First-principles data

MS2 predicts that Mn1 Pt1 Zr1 (space group P4/nmm) (remark: not the ground state; doubtful: it includes the strain energy of another functional's geometry) has a formation energy of -0.44 eV per atom.
r²SCAN gives Fe2 Os1 Ru1 Si4 Sr2 (space group C222) (remark: not the ground state) a net magnetic moment of 0.42 μB per atom.
HSE predicts that Pd3 Pt1 (space group R-3m) has a formation energy of -0.02 eV per atom.
LDA gives Ca2 Pb1 Sb2 (space group Immm) a lowest optical phonon at the zone centre (negative if imaginary) of 54.08 cm⁻¹.
MACE-MPA-0 (machine-learned potential) predicts that As4 Nb1 O4 Ta3 (space group P1) has a lowest optical phonon at the zone centre (negative if imaginary) of 65.96 cm⁻¹.
PET-MAD-S 1.6+D3(BJ) (machine-learned potential) predicts that LuSc3N4 (space group P-43m) (remark: without LO-TO splitting) has a highest zone-center phonon frequency of 604 cm⁻¹.
r²SCAN gives Si2N2O (space group Cmc21) (-3% biaxial strain in the (010) plane) a longest distance from Si to its first shell of neighbours of 1.718 Å and a strain normal to the (010) plane of 1.223 %.
HISS predicts that WMnAl (space group I4mm) has a density of states within about 0.2 eV of the Fermi level of 0.273 states/eV per atom, a mean Fermi velocity of 4.147 10⁵ m/s, a shear modulus (Hill average) of 140.5 GPa, a Young's modulus (Hill average) of 349.8 GPa, an elastic constant C11 of 431.6 GPa and an elastic constant C12 of 122.5 GPa.